Computed values

Calculations on Ga-site Pt (PtGa) in α-gallium nitride (charge q = -1, electron spin 1, symmetry ≈ C_3v) with DD-PBE0 on HSE06 geometries yield a N↑ − N↓ summed over all Ga atoms of 0.10 electrons, a N↑ − N↓ summed over all N atoms of 0.76 electrons and a N↑ − N↓ summed over all Pt atoms of 1.14 electrons.

Calculations on Ga at a substitutional site neighboring a Mn interstitial defect (Ga_Si–Mn_i) in diamond cubic silicon (S = 5/2 center, net charge +1, symmetry ~C3v) with PBEsol on HSE06 geometries yield a N↑ − N↓ summed over all Ga atoms of 0.09 electrons, a N↑ − N↓ summed over all Mn atoms of 3.45 electrons and a N↑ − N↓ summed over all Si atoms of 1.46 electrons.

Calculations on Ga-site Os (OsGa) in InGaZnO4 (IGZO) [P2/m] (row-ordered Ga/Zn, charge state 0, S = 3/2, approximate Cs symmetry) with PBEsol on HSE06 geometries yield a N↑ − N↓ summed over all Ga atoms of 0.04 electrons, a N↑ − N↓ summed over all In atoms of 0.01 electrons, a N↑ − N↓ summed over all O atoms of 0.84 electrons, a N↑ − N↓ summed over all Os atoms of 2.00 electrons and a N↑ − N↓ summed over all Zn atoms of 0.11 electrons.

Calculations on Ga-site Li neighboring a H interstitial defect (Li_Ga–H_i) in monoclinic gallium(III) oxide (q = 0, S = 1/2, 4-fold coordinated Ga site with a mean O–Ga distance of 1.84 Å, approximate C1 symmetry) with DD-PBE0 on HSE06 geometries yield a N↑ − N↓ summed over all Ga atoms of -0.02 electrons, a N↑ − N↓ summed over all H atoms of 0.00 electrons, a N↑ − N↓ summed over all Li atoms of 0.00 electrons and a N↑ − N↓ summed over all O atoms of 1.02 electrons.

With DD-PBE0 on HSE06 geometries, we obtain for Zr-site Ga (GaZr) in monoclinic zirconium dioxide (spin-1/2 center with charge 0 and roughly C1 symmetry) (remark: a lower, rearranged state exists) a N↑ − N↓ summed over all Ga atoms of -0.01 electrons, a N↑ − N↓ summed over all O atoms of 1.03 electrons and a N↑ − N↓ summed over all Zr atoms of -0.03 electrons.

Calculations on Mg-site Ga neighboring a Mg monovacancy (GaMg–VMg) in B1 magnesium oxide (charge state +1, spin S = 1, roughly C2v local symmetry) with HSE yield a N↑ − N↓ summed over all Ga atoms of 0.00 electrons, a N↑ − N↓ summed over all Mg atoms of -0.03 electrons and a N↑ − N↓ summed over all O atoms of 2.03 electrons.